First-principles data

| Formula | Case | Method | Remark | Result |
|---|---|---|---|---|
| α-cristobalite SiO2(101) with 4.9 single silanols per nm² | N atom (in C4H14HfN3; bonded to 2 H and Hf; accepting an H bond from O) of the adsorbed product of the step O-Hf(C5H5)(NMe2)2* + NH3 → O-Hf(NH2)(NMe2)2* + CpH (earlier: HfCp(NMe2)3 binds at O-H and loses NMe2 as HNMe2), coverage 0.61 per nm² | HSE06 ΔSCF on r²SCAN+rVV10 geometries | not checked against measurements; the product may have lower forms | nitrogen 1s core-electron binding energy shift (ΔCEBE) from N bonded to 3 H in gaseous NH₃ -2.06 eV |
| a-Si₃N₄ with 4.3 NH₂/nm² and 4.3 NH/nm² | N atom (bonded to 2 C, and to Si of the surface) of intact adsorbed pyridine, at a coverage of 0.86/nm² | r²SCAN ΔSCF on r²SCAN+rVV10 geometries | not checked against measurements; one small patch, and a learned potential made the glass; the surface is metastable, as it has a lower form; less sure, as electrons probably drifted into a level that the hole pulls down | core-level N 1s binding-energy shift (relative to N bonded to 2 C in gaseous pyridine) -0.44 eV; final-state (screening) part of the N 1s shift (relative to N bonded to 2 C in gaseous pyridine) -1.53 eV |